DFT results

Calculations on niobium replacing hafnium (Nb_Hf) (site 2 of 3) in a sheet of Hf3TiS4Se4 (on 1 of 9 sublattice sites) with DFT (PBEsol) yield a work function φ of 5.4 eV. Calculations on Ti3Ru2Pt(110) surface (P4/mmm) (film thickness 4.4 Å) with DFT (PBEsol) yield a work function φ of 4.3 eV. Calculations on the (100) surface of TiSnSb (Fddd) (8.2 Å film) with HSE12 yield a work function φ of 4.3 eV. Calculations on a 2D form of NbW2S3Te3 (Cm) (1L nanosheet) with optB86b-vdW (remark: doubtful) yield a work function φ of 5.1 eV. Calculations on a (010)-oriented slab of LaRu2B2 (~9 Å thick) with HISS yield a work function φ of 4.0 eV. With DFT (r2SCAN), we obtain for La2CuSi2(010) surface (C2/m) (film thickness 8.4 Å) a work function φ of 3.1 eV. With DFT (LDA), we obtain for Mg8Bi(100) surface (I4/mmm) (film thickness 4.9 Å) a work function φ of 3.6 eV. With r2SCAN+SOC, we obtain for TaWSi4(110) surface (P4/mmm) (film thickness 9.1 Å) a work function φ of 4.2 eV. Calculations on a 2D form of Hf4VS8Se2 (Cm) (1L nanosheet) with rVV10 (remark: doubtful: the reference from which the result counts may be unsound) yield a work function φ of 6.0 eV. With hybrid DFT (HSE06), we obtain for the (100) surface of CaMgCu (P4/nmm) (12.7 Å film) a work function φ of 3.2 eV. Calculations on Mo3MnGa2C2(11-20) surface (P3m1) (film thickness 7.5 Å) with DFT (PBEsol) yield a work function φ of 4.1 eV. Calculations on the (10-10) surface of MgRuAs (P-62m) (5.8 Å film) with DFT (LDA) yield a work function φ of 4.4 eV.